Simulation summary

At the optB88-vdW//rev-vdW-DF2 level, the dissociation of adsorbed BCl3 into adsorbed BCl2 and Cl on B-precovered Mo(321) (23.4 B atoms per nm²) (cell cross-section 1.11 nm^2) (remark: the same calculation in rev-vdW-DF2 missed its lab check on clean surfaces' barriers; the surface itself rearranges; the layer rearranges into a lower form than its reference; the layer has a lower arrangement that the search missed; the saddle has no imaginary mode on a rigid slab; counts from the reactant's rearranged layer) shows a reverse Ea relative to isolated adsorbed products of 0.55 eV.